First-principles data

compound  space group  system  theory  log10 of the Na tracer diffusion coefficient (or its upper bound) at 600 K with 2% Na vacancies, from MD with a universal interatomic potential [cm²/s]  log10 partial ionic conductivity of sodium at 600 K with 2% of Na sites unoccupied (MD with a universal ML force field, value or upper bound) [S/cm]  Na diffusion activation energy E_a (2% of Na sites vacant, MD with a universal MLIP) [eV]
Na3BN2  P2_1/c, no. 14  element: Na, temperature: 600, vacancies: 2  PET-MAD, by classical dynamics  -7.27  -1.84  0.42